1. O on the Pd(111)-supported Ir monolayer with an interlayer of Pt (slab strained by +4%): RPA (VASP, free layers: 2, k points: 12, layers: 4) O adsorption energy (θ = 1/2 → 1 ML) -1.32 eV
2. iron (110) surface with adsorbed O atoms: r2SCAN (VASP) Ead of O at 1/4 ML coverage -3.61 eV, ω⊥ of adsorbed O at θ = 1/4 ML 491 cm^-1
3. Σ = 3 (111) boundary in copper with carbon occupying interstice 3 (2-fold cell): r2SCAN meta-GGA average segregation energy per defect 0.16 eV, GB energy 0.27 J/m², excess volume 0.541 Å, area-specific resistance 0.616 fΩ m²
4. oxygen on a monolayer of Pt on Pt on Pd(111) at +4% strain: HSE06 (our DFT code, free layers: 3, layers: 6) O adsorption energy (θ = 1/2 → 1 ML) 0.22 eV
5. oxygen on Pd(111), after 3 L of O2 at 350 K: kinetic Monte Carlo on PET-MAD (a learned potential) O_ads coverage 0.49 ML
6. substitutional Se on Si site 2 (1 Ge and 3 Si neighbors) in layer 3 of the a-Ti0.33(Si,Ge)0.67/Si0.5Ge0.5 interface (sample 4): a tunnelling model on HSE06 + SOC common logarithm of the specific contact resistance ρc in Ω·cm² -9.18
7. sample 11 of the contact of amorphous Ti0.50Si0.50 on silicon with Si replaced by Al at plane 3, site 1 (4 Si neighbours): r2SCAN (our DFT code, unrelaxed, k points: 2) E_seg relative to the bulk -0.63 eV, electron SBH shift 0.298 eV
8. Ga for Si in plane 2 (site 3, with 4 Si as neighbours) at a contact of amorphous Ni0.50Si0.50 on Si, sample 4: r2SCAN (our DFT code, unrelaxed, k points: 4) E_seg relative to the bulk -0.18 eV, electron SBH shift 0.187 eV
9. (11-21) Ru GB with C solute in interstitial void 1: r2SCAN (VASP, on a learned potential's structure, coarse mesh) average segregation energy per defect -0.52 eV, GB energy 0.61 J/m²
10. sample 3 of the contact of amorphous Ni0.50Ge0.50 on germanium with Ge replaced by P at plane 2, site 1 (4 Ge neighbours): r2SCAN (VASP, relaxed) E_seg relative to the bulk -0.62 eV, electron SBH shift -0.379 eV, change in volume relative to the undoped structure -1.66 Å³
11. O2 on Mo(110), with oxygen at 1/2 ML: BEEF-vdW (VASP, free layers: 2, k points: 12, layers: 4) activation energy for O2 dissociation 0.00 eV, O2 dissociative adsorption energy E_ads -6.33 eV, WF before O2 adsorption 5.55 eV
12. +3%-strained rhenium (0001) surface with adsorbed O atoms: RPA (VASP, free layers: 2, layers: 4) Ead of O at 1/4 ML coverage -3.85 eV
13. gallium incorporated in the film on the silicon site surrounded by 2 titanium and 4 silicon atoms (site 1) in sample 6 of silicon contacted with amorphous Ti0.50Si0.50: HSE06 + SOC E_seg relative to the bulk -1.17 eV, electron SBH shift 0.110 eV
14. boron incorporated in the film on the silicon site surrounded by 7 titanium and 2 silicon atoms (site 11) in sample 7 of silicon contacted with amorphous Ti0.50Si0.50: r2SCAN (VASP, relaxed, k points: 4) E_seg relative to the bulk -0.42 eV, electron SBH shift -0.046 eV, change in volume relative to the undoped structure -12.6 Å³
15. Sb for Si in plane 2 (site 4, with 1 Ti and 4 Si as neighbours) at a contact of amorphous Ti0.50Si0.50 on Si, sample 15: r2SCAN (VASP, relaxed) E_seg relative to the bulk -0.65 eV, electron SBH shift -0.230 eV, change in volume relative to the undoped structure 9.77 Å³
16. sample 3 of the contact of amorphous Ni0.50Si0.50 on silicon with Si replaced by As at plane 2, site 1 (4 Si neighbours): r2SCAN (VASP, relaxed, k points: 4) E_seg relative to the bulk -0.9 eV, electron SBH shift -0.549 eV, change in volume relative to the undoped structure 1.46 Å³
17. Ge jump along the O-Si⁴⁺-O unit around site 8 (Si-O-Si bond angles of 128° and 133°) at the Si(001)-SiO2 interface with roughness: HSE06 hybrid DFT formation energy with the atom's chemical potential taken in crystalline Si 2.69 eV
18. Σ13(320) grain boundary in Cu with vacancies at both the loose site and the tight site in a 2-fold supercell: LDA (CP2K, on a learned potential's structure) area-specific resistance 0.116 fΩ m²
19. sample 2 of the contact of amorphous Ni0.50Si0.50 on silicon with Si replaced by Sn at plane 3, site 3 (4 Si neighbours): r2SCAN meta-GGA change in volume relative to the undoped structure 7.60 Å³, energy change remaining after removal of the dopant 0.00092 eV, absolute residual volume change after dopant removal 0.014 Å³
20. Mo Σ5(310) GB + C_i (site 1) + O_i (site 2) + N_Mo (tight site): r2SCAN (our DFT code, on a learned potential's structure, mesh ang: 32) average segregation energy per defect -1.75 eV
21. Σ = 3 (111) boundary in molybdenum with oxygen occupying interstice 1 (2-fold cell): LDA (VASP, on a learned potential's structure, mesh ang: 32) average segregation energy per defect -2.56 eV
22. Si-doped Ir Σ19(331) grain boundary (interstitial site 1): r2SCAN meta-GGA average segregation energy per defect -1.24 eV, GB energy 0.19 J/m², excess volume 0.828 Å, area-specific resistance 0.739 fΩ m²
23. Si hopping along O-Si⁴⁺-O at a Si(110)/SiO2 interface, model A (around 8: Si-O-Si 129° and 153°) at +3.2% strain: HSE06 hybrid DFT formation energy with the atom's chemical potential taken in crystalline Si 3.45 eV, net energy change on hopping -0.450 eV, activation energy for migration 0.58 eV
24. O2 on Pt(111) at zero precoverage: HSE06 (VASP, layers: 4) activation energy for O2 dissociation 0.68 eV, O2 dissociative adsorption energy E_ads -1.97 eV, WF before O2 adsorption 5.85 eV